Q: What does HSE06 hybrid DFT give for rhombohedral ordered Cd₀.₂Zn₀.₈Se₀.₈Te₀.₂ (No. 160) (+2% (0001) biaxial strain, out-of-plane dimension fixed)?
A: The computed smallest direct gap is 0.721 eV, the energy relative to the unstrained cell is 7.062 meV/atom and the mean in-plane stress, positive in tension is 2.384 GPa.

Q: What does GW (G0W0@PBEsol) give for monoclinic Sn₄Se₃SC₄N₄F₄ (No. 6)?
A: The computed band gap is 3.82 eV.